Simulation summary

HSEsol run on inverse Heusler Co2NiGa (remark: without LO-TO splitting) finished: ω_max(Γ) = 256 cm^-1
SevenNet-l3i5 (machine-learned potential) run on Ni2 O4 Sn1 in Fd-3m, No. 227 (remark: not the ground state) finished: polycrystalline P-wave velocity = 5.659 km/s, polycrystalline transverse sound velocity = 2.630 km/s, ΘD (elastic) = 392.6 K